At the r2SCAN+U+rVV10 level, monoclinic Mn$_2$PdCl$_8$ in C2/m, No. 12 shows a shortest Mn–Cl bond length of 2.20 angstrom and a shortest Pd–Cl bond length of 2.31 angstrom.
At the r2SCAN level, chalcopyrite BeGeAs$_2$ shows a shortest Be–As bond length of 2.26 angstrom and a shortest Ge–As bond length of 2.43 angstrom.